Computed values

r²SCAN predicts that the (221) A15 GaNb$_3$ surface has a vacuum work function of 3.91 eV.
r²SCAN gives the (110) Co$_6$GaTa surface [Fm$\bar{3}$m] a vacuum work function of 4.48 eV.